Calculated properties

Formula, Space group, Case, Theory, Remark, Result
NaAlP2S6, Fdd2, "neutral Al vacancy, 40-atom cell", r2SCAN+D3(BJ)-ATM, -, net spin magnetization integrated over the cell 1 μB; largest on-site spin moment 0.169 μB
ScBr₂I, C2/m, "Zr-for-Sc substitution, 1-in-8 replacement", vdW-DF-C09, -, net spin magnetization integrated over the cell 1 μB; largest on-site spin moment 0.544 μB
Lu2Si2O7, C2/m, "V substituting for Si, 1 in 6", r2SCAN+rVV10, -, net spin magnetization integrated over the cell 1 μB; largest on-site spin moment 0.775 μB
BaTl₂Cr₂O₈, R-3m, "neutral vacancy on the O sublattice (2-fold site), 26-site supercell", r2SCAN+rVV10, -, net spin magnetization integrated over the cell 2 μB; largest on-site spin moment 1.390 μB
VNbO₄, P2/c, "S-for-O substitution (next to 2 Nb and 1 V), 1-in-16 replacement", vdW-DF2, -, net spin magnetization integrated over the cell 8 μB; largest on-site spin moment 1.795 μB
Ca2MgRuO6, C2/m, "neutral Mg-on-Ru antisite, 40-atom cell", HSE, -, net spin magnetization integrated over the cell 2 μB; largest on-site spin moment 0.771 μB
Ba4SrAu, P21/m, "Ga substituting for Au, 1 in 4", r²SCAN, doubtful, net spin magnetization integrated over the cell 1.993 μB
Ca₆Sn₂NF, Fm-3m, "neutral interstitial Ca, 30-site supercell", GGA-PBEsol, "doubtful: the moment doesn't fit the electron count, so bands are partly filled on this k-mesh", net spin magnetization integrated over the cell 1.548 μB; largest on-site spin moment 0.154 μB
Cu2CdSiS4, I-42m, "Tl substituting for Cd, 1 in 5", r2SCAN+D3(BJ)-ATM, -, net spin magnetization integrated over the cell 1 μB; largest on-site spin moment 0.163 μB
α-MoO3, Pnma, "Mn substituting for Mo, 12.5% Mn", mBEEF, -, net spin magnetization integrated over the cell 1 μB; largest on-site spin moment 0.938 μB
AgNCO, R-3, "Fe-for-Ag substitution, 1-in-6 replacement", GGA-PBEsol, doubtful: the cell isn't fully relaxed, net spin magnetization integrated over the cell 3 μB; largest on-site spin moment 2.560 μB
tavorite-type FeSO₄F, C2/c, "Mn-for-Fe substitution, 1-in-4 replacement", GGA-PBEsol, not the ground state, net spin magnetization integrated over the cell 19 μB; largest on-site spin moment 3.985 μB
V₄HfTiO₁₀, Amm2, "neutral vacancy on the O sublattice (next to 2 Ti and 2 V), 48-site supercell", r2SCAN+D3(BJ), -, net spin magnetization integrated over the cell 24 μB; largest on-site spin moment 1.608 μB
Cd₆Se₅Te, Pm, "As-for-Se substitution (site 3 of 5), 1-in-10 replacement", GGA-PBEsol, doubtful, net spin magnetization integrated over the cell 0.332 μB; largest on-site spin moment 0.078 μB
SrWO₄, C2/c, "Pt-for-W substitution, 1-in-4 replacement", TASK, -, net spin magnetization integrated over the cell 1.995 μB; largest on-site spin moment 0.660 μB
NaTaN₂, I-42d, "neutral interstitial Ta, 32-site supercell", r²SCAN, -, net spin magnetization integrated over the cell 0.994 μB; largest on-site spin moment 0.109 μB
BaSi₄O₉, P-6c2, "Cd-for-Si substitution (6-fold site), 1-in-8 replacement", mTASK, -, net spin magnetization integrated over the cell 1.996 μB; largest on-site spin moment 0.238 μB
YFeF₆, -, "Co-for-Fe substitution in a sheet, with 25% cobalt", r2SCAN+rVV10, -, net spin magnetization integrated over the cell 19 μB; largest on-site spin moment 4.184 μB
antiperovskite Rb3AuO, Pm-3m, "neutral O vacancy, 40-atom cell", GGA-PBEsol, doubtful, net spin magnetization integrated over the cell 0.157 μB; largest on-site spin moment 0.004 μB
MgHfO₃, R-3, "neutral interstitial Hf, 40-site supercell", LDA, -, net spin magnetization integrated over the cell 0.003 μB; largest on-site spin moment 0.001 μB
MnPt₇, I4/mmm, "neutral vacancy on the Mn sublattice, 32-site supercell", HSE, doubtful, net spin magnetization integrated over the cell 15.55 μB
CsAcTe₂, R-3m, "Sb-for-Te substitution, with 12.5% antimony", HISS, -, net spin magnetization integrated over the cell 1 μB; largest on-site spin moment 0.591 μB
Hf₂ZrSnSe₈, P3m1, "Bi-for-Sn substitution, 1-in-4 replacement", r2SCAN+rVV10, "doubtful: the moment doesn't fit the electron count, so bands are partly filled on this k-mesh", net spin magnetization integrated over the cell 0.556 μB; largest on-site spin moment 0.057 μB
KNaGdTaO₅, P4/nmm, "F-for-O substitution (4-fold site), 1-in-20 replacement", GGA-PBEsol, doubtful, net spin magnetization integrated over the cell 27.16 μB; largest on-site spin moment 6.756 μB